Simulation summary

When CsRbO<sub>2</sub>Cl (Cm, No. 8) is calculated with r2SCAN meta-GGA, the lattice parameter along the a axis is 7.726 angstrom, the b is 4.910 angstrom, the c is 8.074 angstrom, the mass per unit volume is 3.233 g cm⁻³, the average distance from each atom to its closest neighbor is 2.396 angstrom and the average distance between Rb and its 7 nearest neighbours is 3.103 angstrom.